Simulation summary

Crystal & Symmetry & Theory & Remark & Excess enthalpy over a mechanical mixture of Fm-3m AgCl and Fm-3m NaCl [meV per atom] \\
\hline
NaAg3Cl4 & Pm-3m & r²SCAN & doubtful: it includes the strain energy of another functional's geometry & -1.617 \\